compound & space group & system & theory & work function [eV] \\
\hline
1T-chromium disulfide & - & (0001) slab & r2SCAN+rVV10 & 6.5 \\
FePt2Cu & I4/mmm & (114) surface & DFT (r2SCAN) & 4.5 \\
orthorhombic Ir$_{2}$Si & Pnma, orthorhombic & (011) slab & DFT-PBEsol & 5.0 \\
hexagonal Ti$_{5}$Ga$_{4}$ & P6$_{3}$/mcm, hexagonal & (0001) slab & DFT (r2SCAN) & 3.9 \\
tetragonal Ho$_{2}$NiAl$_{8}$ & P4/mmm, tetragonal & (112) slab, nonmagnetic calculation & DFT (r2SCAN) & 4.0 \\
orthorhombic Li$_{2}$Ag$_{5}$Cd & Pbam, orthorhombic & (041) slab & DFT (r2SCAN) & 4.0 \\
tetragonal Cr$_{3}$B$_{2}$ & P4/mbm, tetragonal & (201) slab & DFT (r2SCAN) & 4.9 \\
orthorhombic Ti$_{4}$NiC$_{2}$ & Cmcm, orthorhombic & (130) slab, nonmagnetic calculation & DFT (r2SCAN) & 4.1 \\
trigonal Ba$_{3}$O$_{2}$Br & P$\bar{3}$m1, trigonal & (01$\bar{1}$1) slab & DFT (r2SCAN) & 2.4 \\
cubic V$_{2}$CrRe & Fm$\bar{3}$m, cubic & (210) slab & DFT (r2SCAN) & 4.0 \\
rock-salt YSb & Fm-3m & (100) surface & DFT (r2SCAN) & 4.1 \\
tetragonal CaRh$_{2}$Ge$_{2}$ & I4/mmm, tetragonal & (105) slab & DFT (r2SCAN) & 3.5 \\